Computed values

## Ti2TaNbC3 (space group R3m), (11-20) surface, 4.6 Å film
HSE06 hybrid DFT results
N(E) within ~0.2 eV of E_F: 0.425 states/eV per atom

## Pt3Ti2Zn2 (space group R-3m), (0001) slab, 13.2 Å thick layer
r²SCAN+SOC results
N(E) within ~0.2 eV of E_F: 0.435 states/eV per atom

## BrISc (space group P2_1/m), two-dimensional (2D) nanosheet, layer count 4
r2SCAN meta-GGA results
remark: doubtful: the cells may differ in a second way, such as a distortion that only some of them made, so their differences needn't come from the stated change
N(E) within ~0.2 eV of E_F: 0.678 states/eV per atom

## AlCo3Pt2 (space group P4/mmm), (110) slab, 7.6 Å thick layer
DFT (PBEsol) results
N(E) within ~0.2 eV of E_F: 1.343 states/eV per atom
electron spin polarization in an energy window around E_F: -56.87 %
highest spin moment of any atom: 2.037 μ_B

## AlY2 (space group Pnma), (010) slab, 10.1 Å thick layer
r2SCAN meta-GGA results
N(E) within ~0.2 eV of E_F: 0.997 states/eV per atom

## Rh7V3, (100) thin film, ~13 Å slab cut parallel to {110} of the cubic parent structure, with Pt occupying the outermost Rh sites
DFT (PBEsol) results
N(E) within ~0.2 eV of E_F: 0.925 states/eV per atom

## Al2AuLaPt (space group P4/nmm)
GAM results
N(E) within ~0.2 eV of E_F: 0.685 states/eV per atom

## AgBa2O4 (space group I4/mmm), (001) slab, 12.9 Å thick layer
MS-PBEl results
N(E) within ~0.2 eV of E_F: 0.118 states/eV per atom

## Cu2Zn3 (space group Fdd2), (100) surface, 6.5 Å film
HSEsol results
remark: doubtful: the cells may differ in a second way, such as a distortion that only some of them made, so their differences needn't come from the stated change
N(E) within ~0.2 eV of E_F: 0.295 states/eV per atom

## BaMg2Ag2Ga2 (space group R-3m), (10-11) surface, 3.9 Å film
DFT (PBEsol) results
N(E) within ~0.2 eV of E_F: 0.603 states/eV per atom

## CaNiAsN (space group P4/nmm), (100) surface, 7.3 Å film
r2SCAN meta-GGA results
N(E) within ~0.2 eV of E_F: 0.491 states/eV per atom

## Au2Yb (space group I4/mmm), (110) slab, 10.3 Å thick layer
r²SCAN+D4 results
remark: doubtful
N(E) within ~0.2 eV of E_F: 0.273 states/eV per atom